- low quartz (SiO2), Ga_Si–Li_i, +1 charge state, S = 1/2, symmetry close to C1: HSE06 (remark: HSE06, which gave the structure, may spread the hole too far) spin population summed over all Ga atoms -0.01 electrons, spin population summed over all Li atoms 0.00 electrons, spin population summed over all O atoms 1.02 electrons, spin population summed over all Si atoms -0.02 electrons
- bare Au(111), ordered monolayer of the carboxylic acid C12H24O3 (R-COOH → RCOO* + ½ H2, R = 11-hydroxyundecyl), 5.49 molecules per nm², 2 per cell: rev-vdW-DF2 (remark: this kind of calculation missed its lab check; such changes were mostly too negative; without the herringbone reconstruction) ΔWF upon coating -1.12 eV
- 4H-SiC, defect pair of a substitutional fluorine impurity at the carbon site and a substitutional vanadium impurity at the silicon site, 4H polytype, charge +3, spin 1/2, on the quasi-cubic site of C and the quasi-cubic site of Si, about C1 symmetry, nucleus: V with 4 C at 1.89 to 2.18 Å and 3 Si at 2.56 to 2.62 Å, part of the defect and with the most spin: r2SCAN on HSE06 geometries site spin magnetisation (Voronoi-cell integration) 0.931 electrons
- HfSiO4 (I4_1/amd), Ti_Hf–V_Hf, charge -1, spin 1/2, about C1 symmetry, nucleus: Ti with 7 O at 1.81 to 2.15 Å, part of the defect, 4.0 Å from the atom with the most spin: PBEsol on HSE06 geometries (remark: not checked against measurements; this charge is never the stable one) ⁴⁷Ti QCC -50.5 MHz
- amorphous In-Ga-O with In:Ga = 1:2, Ga atom (bonded to 4 O; 3.70 Å from the defect) at an O vacancy with one H 4.3 Å away (charge +1; as H on metal; the missing O was bonded to 1 In and 2 Ga; the metals nearest to the vacant site are Ga at 1.9 Å, In at 2.0 Å, Ga at 2.3 Å, In at 2.9 Å and Ga at 3.5 Å): HSE06 on r2SCAN geometries (remark: such values missed their lab check; a learned potential made the glass) nuclear quadrupole coupling constant C_Q of ⁷¹Ga -14.8 MHz
- Al(dmap)(CH3) adsorbed on Al-terminated θ-CuAl2(001) precovered with 3.3 dmap per nm², 1.83 nm² cell, dmap: 1-dimethylamino-2-propoxide: optB88-vdW//rev-vdW-DF2 (remark: the same calculation in rev-vdW-DF2 missed its lab check on clean surfaces) formation energy referenced to solid Al and gas-phase CH4, H2O, NH3 and H2 4.23 eV
- TaN (tantalum nitride) (P-6m2), Os_Ta: RPBE on r2SCAN geometries (remark: not checked against measurements) solution energy of Os relative to bulk Os and bulk Ta 4.55 eV
- hybrid organosilica glass (SiCOH) with CH2 substituted for one in four bridging oxygens (simulation cell Si32C16O48H32), reaction Si-C + CH3OH → Si-OCH3 + H-C of one molecule with one Si-C bond, for one 1.84 Å Si–C bond selected for low product energy, attacked Si coordinated by 3 O and 1 C, leaving C by 2 H and 2 Si, at 106°, 111° and 117° to the breaking bond: PBE0-D3(BJ) on r2SCAN+rVV10 geometries (remark: the glass is a bond-switching model) computed Γ-point band gap of the cell before the molecule is introduced 7.13 eV, computed cell bandgap at the Γ point with the molecule adjacent, prior to reaction 7.03 eV, computed transition-state band gap at Γ 6.62 eV, computed zone-center band gap of the reacted supercell 7.03 eV
- one I solute atom at a substitutional site 5.2 Å under the FM Ni(100) surface: r2SCAN+rVV10 on rescaled rev-vdW-DF2 geometries (remark: the same calculation in rev-vdW-DF2 missed its lab check on pure metals) substitution energy with I referenced to HI(g) − ½ H2(g) and Ni to ferromagnetic bulk Ni 2.62 eV
- AlSb (aluminum antimonide) (F-43m), C_Sb at the Al core of the 30° Shockley partial dislocation, Burgers vector 1/6⟨112⟩, line along ⟨110⟩, glide plane (111), core structure: glide set, with its core atoms paired along the line, one defect per 17.5 Å of line: r2SCAN distance between carbon and its closest atom in the bulk, charge -1 2.04 Å, Lowdin charge of C, bulk defect in charge state -1 -1.01 e
- amorphous In-Ga-Zn oxide (In:Ga:Zn = 2:1:1), O atom (bonded to 2 In and 2 Ga; to 2 In, 2 Ga and 1 Zn without the defect; 3.79 Å from the defect) at an O vacancy with one H 2.1 Å away (charge -1; as H on metal; the missing O was bonded to 2 Ga and 1 Zn; the metals nearest to the vacant site are Ga at 1.6 Å, Zn at 1.9 Å, Ga at 1.9 Å, Ga at 2.7 Å and Zn at 3.4 Å): HSE06 on r2SCAN geometries (remark: such values missed their lab check; a learned potential made the glass; it may ionize in a larger cell; metals trap two of the electrons, and in HSE06 such forms are almost never as stable as charge +1; the sign means little, as η is near 1) ¹⁷O quadrupolar coupling constant C_Q -3.05 MHz
- InP (indium phosphide) (F-43m), indium recoil atom, single 11.9 eV recoil event, 4 P nearest neighbours, 144-atom supercell at 0 K, initial velocity ~3° from [111] and 3° from the vector to one of those neighbours, aimed to miss the P atom 2.5 Å ahead by 0.1 Å: PBEsol on r2SCAN geometries (remark: not checked against measurements) trajectory maximum of E_pot − E_pot(perfect crystal) 8.95 eV
- otherwise H-covered Si(110), band of the antisymmetric deformation of GeH3 bonded to Si (4 modes per cell) at the reacting site after the step Ge2H6(g) → GeH3* + GeH3* (at two top atoms that face each other across a trough (bare Si and bare Si)), 1.3 nm² cell: PBEsol (remark: not checked against measurements; the product may have lower forms) out-of-plane IR intensity per cell 1.5 km/mol
- extra O atom at an interstitial site near the amorphous Al2O3/amorphous InGa3Zn2O8 interface, depth 5.8 Å in amorphous InGa3Zn2O8 measured from interface 1, 1 O bonds in the +2 charge state, 1 Ga + 2 In + 1 Zn bonds in the -2 charge state: HSE06 (remark: one site in one model; the defect moves or rebonds away from this site) spin-only total magnetic moment of the supercell, charge state 0 0.00 μB, nearest-neighbour distance of the O atom (O–Ga), q = 0 1.889 Å, IAO charge of the O atom, charge state 0 -0.92 e
- the reaction Ru(EtCp)(dmpd)(g) + 15 O2(g) → Ru(s) + 14 CO2(g) + 8 H2(g) + 2 H2O(g), dmpd: 2,4-dimethylpentadienyl: r2SCAN+rVV10//rev-vdW-DF2 (remark: this method missed its lab check, putting depositions too far uphill) reaction energy from total electronic energies -57.77 eV, ΔG_rxn (200 °C, each gas at 1 bar) -63.23 eV, ΔG_rxn (300 °C, each gas at 1 bar) -64.14 eV, ΔG_rxn (400 °C, each gas at 1 bar) -65.09 eV
- GaAs (gallium arsenide), Zr_Ga, charge 0, spin 1/2, about D2 symmetry, nucleus: As with 4 Ga at 2.44 to 2.46 Å, 6.2 Å from the atom with the most spin, mean of 4 alike: r2SCAN on HSE06 geometries (remark: another electronic state than HSE06's; the isotropic part lacks core polarization; in a test radical the isotropic part was over 25% off the all-electron value) A_iso(⁷⁵As) -1.39 MHz, ⁷⁵As anisotropic hyperfine constant b (A∥ = a + 2b) -0.34 MHz
- diffusion of the interstitial C along the coincidence interface of tetragonal MoSi2(110) with β-Si3N4(0001), domain-matched at 3:1 surface unit cells, 29.9° twist, Si3N4 carrying strains of 3.1% and 2.8%: RPBE (remark: the same calculation in r2SCAN missed its lab check; an idealized interface) migration energy barrier in the [-111] direction 2.59 eV, migration energy in the plane, orthogonal to [-111] 2.54 eV, minimum migration barrier over directions, relative to the bulk value 2.18 eV, migration barrier in the easiest direction minus the bulk's, plus the segregation energy -2.20 eV
- gaseous Mn(CO)2(OH2), name: aquadicarbonylmanganese: ωB97M-V//ωB97X-D3(BJ) (remark: not checked against measurements; spin-contaminated; a ground state's spin is unsure) adiabatic EA (anion relaxes to weakly associated fragments) 0.65 eV
- Al0.75Sc0.25N (wurtzite), Si content 6.25% of cation sites, compensating cation vacancies 2.08% of cation sites, (0001) film, -2% biaxial strain, one Al32Sc12Si3N48 SQS, lowest-barrier unconstrained switching path found, 48 f.u.: r2SCAN+rVV10 (remark: not checked against measurements) activation barrier for ferroelectric switching 73.6 meV per formula unit
- entrance-channel complex of the protolysis TaI5(g) + HN(CH3)2(g) → Ta(N(CH3)2)I4(g) + HI(g), S = 0: ωB97X-D3(BJ) hydrogen–iodine distance for the bond that the reaction forms 2.92 Å, Mayer bond order of the H–I bond formed in the reaction 0.00
- amorphous Ga-Zn-O with Ga:Zn = 1:1, O atom (bonded to 2 Ga and 1 Zn; 3.54 Å from the defect) at interstitial H (charge -1; as H on metal; nearest metals Zn at 1.6 Å, Zn at 2.2 Å, Zn at 2.4 Å, Zn at 2.8 Å and Ga at 2.8 Å): LAK on r2SCAN geometries (remark: such values missed their lab check; a learned potential made the glass; usually not the lowest form at this charge; includes a lasting rearrangement of the glass) ¹⁷O quadrupolar coupling constant C_Q 3.85 MHz
- Hf (P6_3/mmc), Cl_i migration, along the fastest axis, which lies in the (001) plane, Cl2 pressure of 1 bar, dilute-solution approximation, ignoring compound phases: RPBE + harmonic transition-state theory on rescaled r2SCAN geometries and vibrations (remark: not checked against measurements) log10 permeability in atoms/(m·s) at 100 °C -7.4, log10 permeability in atoms/(m·s) at 400 °C 3.9, log10 permeability in atoms/(m·s) at 800 °C 9.2
- shorted FeCAP made of (001)-oriented Pca21 HfO2 and Cr(110) electrodes, film thickness 8 cation planes, BCC Cr electrodes strained to the film, sharp interfaces, single domain, cubic fluorite reference for P: PBEsol on r2SCAN+rVV10 geometries (remark: not checked against measurements; the electrode is strained by up to 5.4%; sensitive to spin) E_⊥ in the film (normal to the film plane, negative if opposing P) 0.9 MV/cm
- H-decorated V_N near the interface between HfO2 and GaN(0001), depth 1.5 Å in the GaN, Ga-polar (0001) face against HfO2, interface 1: TASK (remark: one site in one model; the passivant doesn't stay bonded at the defect; includes a wider rearrangement of the stack; its depth differs with its charge; the same calculation in HSE06 missed its lab check) ε(+4/+2) − E_VBM, GaN 1.65 eV, ε(+2/0) − E_VBM, GaN 2.49 eV